| formula | system | method | remark | result |
|---|---|---|---|---|
| silicon dangling bond backed by one germanium, one oxygen and one silicon atom near the interface of HfO2/SiO2 on Si0.5Ge0.5(001) strained to the silicon lattice | 0.7 Å into the Si0.5Ge0.5 from interface 1, the upper (001) face of Si0.5Ge0.5 against SiO2, total charge +1, reaction: Si-H + H in a bond of the channel → bare Si + H2 | DFT-r2SCAN | one path at one site in one model; only H's modes are counted; the same calculation in HSE06 missed its lab check | vibrational zero-point term in the forward activation barrier for ¹H -0.093 eV; zero-point energy correction to the forward activation energy, with deuterium -0.066 eV; zero-point energy correction to the reverse barrier for hydrogen -0.005 eV; zero-point energy correction to the reverse barrier for deuterium -0.004 eV; ZPE correction to the reaction energy (H) -0.088 eV; ΔZPE of reaction for D -0.062 eV |
| Si3H8* → SiH3SiH2SiH2* + H* step on Si-terminated t-MoSi2(112) at a PF3 precoverage of 4.0 nm⁻² | A = 1.24 nm² | harmonic transition-state theory on RPBE//rev-vdW-DF2 | the layer has a lower arrangement that the search missed; the surface itself rearranges; counts from the reactant's rearranged layer; the top may be too high, as its layer is in a higher form than the reactant's; the search may have missed a lower arrangement of the layer | log10 of the reactive uptake coefficient at 300 °C, excluding site blocking by the layer -11.6 |